Relaxed structures from a DFT study of Hf on Zr's site next to interstitial H in ZrO2 (P21/c)

They can include metastable forms, forms that only their symmetry keeps from distorting, and reference structures, such as a clean host or a free molecule. Many lattices were held, and may come from another functional. Learned potentials proposed many of the starting structures, and made any amorphous part.

A supercell with the defect (1 H, 1 Hf, 96 O and 47 Zr atoms, charge -1), relaxed in r2SCAN:
145
Lattice="-4.2917 -10.4497 -5.2508 4.2917 -10.4497 5.2508 -11.1685 5.2249 5.2802" pbc="T T T"
Zr -3.39 -10.228 -3.831
O -4.976 -9.097 -2.733
O -4.494 -11.795 -2.503
O -4.485 -6.568 -2.503
O -2.608 -14.773 -1.838
O -7.779 -9.558 -1.807
O -2.631 -9.575 -1.837
O -2.629 -4.337 -1.815
Zr -6.043 -10.661 -1.521
Zr -6.056 -5.445 -1.512
Zr -3.812 -13.283 -1.114
Zr -8.971 -8.06 -1.087
Zr -3.812 -8.077 -1.12
O -2.138 -17.35 -0.758
O -7.254 -12.154 -0.792
O -2.093 -12.168 -0.809
O -2.093 -6.957 -0.811
O -12.408 -6.924 -0.79
O -7.26 -6.943 -0.779
O -0.472 -19.538 -0.063
O -5.381 -14.4 -0.129
O -0.232 -14.399 -0.127
O -10.544 -9.183 -0.1
O -5.391 -9.18 -0.106
O -0.229 -9.182 -0.122
O -10.548 -3.951 -0.098
O -5.4 -3.952 -0.112
O -0.234 -3.978 -0.114
O -4.917 -11.723 0.132
O -10.059 -6.498 0.14
O -4.919 -6.503 0.126
O -3.041 -13.954 0.792
O -8.207 -8.744 0.82
O -3.046 -8.746 0.793
O -8.203 -3.51 0.814
O -3.068 -3.522 0.792
O -13.426 -3.347 0.961
Hf -1.34 -18.057 1.127
Zr -6.489 -12.848 1.11
Zr -1.328 -12.84 1.1
Zr -11.636 -7.613 1.119
Zr -6.493 -7.623 1.117
Zr -1.333 -7.628 1.105
Zr -11.636 -2.363 1.144
Zr -6.489 -2.39 1.114
Zr -1.367 -2.407 1.126
Zr -4.231 -15.452 1.521
Zr 0.906 -15.457 1.515
Zr -4.254 -10.232 1.532
Zr 0.922 -10.235 1.537
Zr -9.405 -5.003 1.539
Zr -4.256 -5.016 1.52
Zr 0.913 -5.01 1.525
Zr -4.249 0.232 1.533
Zr -9.408 -10.245 1.554
O -2.539 -11.352 1.833
O -12.83 -6.095 1.811
O -7.69 -6.124 1.849
O -2.537 -6.132 1.824
O -2.55 -0.893 1.838
O -2.539 -16.556 1.855
O -7.696 -11.365 1.854
O -7.694 -0.902 1.854
O -5.771 -14.329 2.499
O -0.666 -14.329 2.504
O -10.971 -9.113 2.527
O -5.824 -9.109 2.522
O -0.665 -9.113 2.506
O -10.97 -3.877 2.531
O -5.823 -3.885 2.517
O -0.666 -3.897 2.506
O -5.827 1.343 2.521
O -0.198 -11.787 2.745
O -5.343 -17.014 2.755
O -10.509 -11.833 2.785
O -5.353 -11.789 2.765
O -10.508 -6.566 2.765
O -5.352 -6.568 2.758
O -0.197 -6.571 2.751
O -10.492 -1.338 2.78
O -5.355 -1.337 2.756
O -8.42 -14.588 3.252
O -3.47 -14.77 3.442
O -3.48 -9.549 3.426
O 1.679 -9.549 3.435
O -8.629 -4.324 3.443
O -3.471 -4.322 3.398
O -8.63 0.901 3.445
O -8.638 -9.556 3.452
Zr -6.908 -15.884 3.719
Zr -1.766 -10.667 3.733
Zr -12.089 -5.431 3.743
Zr -1.766 -5.448 3.732
Zr -12.056 -10.696 3.768
Zr -6.935 -10.688 3.761
Zr -6.919 -5.443 3.75
Zr -12.076 -0.215 3.767
Zr -6.922 -0.223 3.753
Zr 0.479 -13.274 4.147
Zr -4.668 -2.833 4.143
Zr -9.81 -13.414 4.249
Zr -4.678 -13.281 4.159
Zr -9.837 -8.051 4.173
Zr -4.688 -8.061 4.162
Zr 0.487 -8.056 4.162
Zr -9.828 -2.832 4.182
Zr -9.837 2.394 4.177
O -8.117 -12.167 4.507
O -2.969 -12.158 4.469
O 2.171 -12.158 4.454
O -8.121 -6.932 4.482
O -2.975 -6.938 4.461
O -8.115 -1.713 4.495
H -9.818 -15.36 4.718
O -1.107 -9.178 5.132
O -6.258 -9.179 5.155
O -6.245 -3.95 5.156
O -10.954 -11.713 5.419
O -5.763 -11.712 5.396
O -0.631 -11.716 5.378
O -10.926 -6.492 5.401
O -5.776 -6.495 5.385
O -0.641 -6.487 5.377
O -10.925 -1.285 5.408
O -5.772 -1.278 5.396
O -11.012 3.864 5.428
O -3.87 -3.546 5.971
O -9.074 -8.71 6.082
O -3.907 -8.744 6.054
O 1.191 -8.68 6.098
O -9.051 -3.518 6.08
O -9.056 1.715 6.07
Zr -7.349 -7.606 6.389
Zr -2.19 -7.622 6.361
Zr -7.333 -2.401 6.4
Zr -5.11 -10.223 6.796
Zr -5.081 -4.99 6.78
O -8.509 -11.277 7.1
O -8.53 -6.115 7.132
O -3.399 -6.149 7.092
O -8.551 -0.915 7.117
O -6.679 -9.098 7.79
O -6.654 -3.925 7.803
O -6.178 -6.568 8.024
Zr -7.727 -5.427 9.05
